Within PW91, Ba1 Cu2 O2 (I4/mmm, #139) is found to have an E_form of -1.10 eV/atom.

Sc2GaN3 (Immm) was studied in WC, where its E_form equals -1.63 eV/atom.

In1 Pd2 Y1 (Fm-3m, #225) was studied in DFT-PBEsol, where its E_form equals -0.83 eV/atom.

Within MACE-MPA-0 (machine-learned potential), In1 N2 Sc1 (P-4m2, #115) is found to have an E_form of -0.79 eV/atom.

Within WC, P2 Sr2 Zn1 (I4/mmm, #139) (remark: doubtful: it includes the strain energy of another functional's geometry) is found to have an E_form of -0.85 eV/atom.

Within DFT (LDA), Al3 P1 Sb2 (I-4m2, #119) is found to have an E_form of -0.25 eV/atom.

C4 Ta1 Ti3 (Pm-3m, #221) was studied in PET-OMAD-S (machine-learned potential), where its E_form equals -0.93 eV/atom.

C1 Ta1 Ti1 (R3m, #160) was studied in DFT-PBE (remark: doubtful: it includes the strain energy of another functional's geometry), where its E_form equals -0.61 eV/atom.